Computed values

We ran r²SCAN+rVV10 on rhombohedral Na2TeI6 (R-3, No. 148) and found that its layer electron affinity is 4.35 eV, its layer thickness between outermost nuclei is 3.52 Å, its layer strain when freed is -0.2 %, its layer spacing in the crystal is 6.77 Å and its shortest contact between layers is 4.14 Å.
We ran r²SCAN+rVV10 on triclinic C10H8MnN6O4S2 (P-1, No. 2) and found that its layer electron affinity is 3.99 eV, its layer thickness between outermost nuclei is 4.41 Å, its layer spacing in the crystal is 5.19 Å and its shortest contact between layers is 2.28 Å.
When monoclinic LiCdI3 (C2/m, No. 12) is calculated with r²SCAN+rVV10, the layer electron affinity is 3.26 eV, the layer thickness between outermost nuclei is 10.15 Å, the layer strain when freed is -0.2 %, the layer spacing in the crystal is 11.77 Å and the shortest contact between layers is 4.19 Å.
When rhombohedral TaS2 (tantalum disulphide) (R3m, No. 160) is calculated with r²SCAN+rVV10, the layer electron affinity is 5.91 eV, the layer thickness between outermost nuclei is 3.12 Å, the layer strain when freed is 0.0 %, the layer spacing in the crystal is 6.16 Å and the shortest contact between layers is 3.59 Å.
When orthorhombic SnTe (tin monotelluride) (Pnma, No. 62) is calculated with r²SCAN+rVV10, the layer electron affinity is 3.29 eV, the layer thickness between outermost nuclei is 3.03 Å, the layer spacing in the crystal is 6.13 Å and the shortest contact between layers is 3.72 Å.
We ran r²SCAN+U+rVV10 on MoOF (C2/m) and found that its layer electron affinity is 2.60 eV, its layer net moment is 3 μB per formula unit, its layer thickness between outermost nuclei is 1.90 Å, its layer spacing in the crystal is 3.89 Å and its shortest contact between layers is 2.84 Å.
We ran r²SCAN+rVV10 on triclinic AgRe2O8 (P-1, No. 2) and found that its layer electron affinity is 7.63 eV, its layer net moment is 1 μB per formula unit, its layer thickness between outermost nuclei is 7.20 Å, its layer spacing in the crystal is 7.28 Å and its shortest contact between layers is 2.98 Å.
We ran r²SCAN+rVV10 on monoclinic InCrTe3 (P21/m, No. 11) and found that its layer electron affinity is 5.21 eV, its layer thickness between outermost nuclei is 6.59 Å, its layer spacing in the crystal is 9.75 Å and its shortest contact between layers is 4.03 Å.